First-principles data

## gaseous PdCpH, name: (cyclopentadienyl)hydridopalladium
ωB97X-D3(BJ) results
shortest Pd-C distance (center to ligand): 2.097 Å
longest Pd-C distance (center to ligand): 2.580 Å
Pd-H distance (center to ligand): 1.532 Å
Cp-Pd-H angle: 126 degrees